DFT results

HSE06 ΔSCF on r²SCAN+rVV10 geometries predicts that a surface Zn atom (bonded to 3 O, and to C of the adsorbate; 1.0 Å below the adsorbate-free surface's top heavy atom) beside reacted GaEt3 (split into C4H10Ga (on O) and C2H5 (on Zn)) on hydroxylated wurtzite ZnO(0001), with 5.6 bridging OH per nm² (coverage 0.92 per nm²) (remark: its lab check passed, but had no case like this; the slab has an unscreened polarization field; the slab's own field lowers the top's lines by roughly 0.2 eV against the substrate's; other products may be lower) has a Zn 2p3/2 BE shift from the substrate signal of -0.17 eV.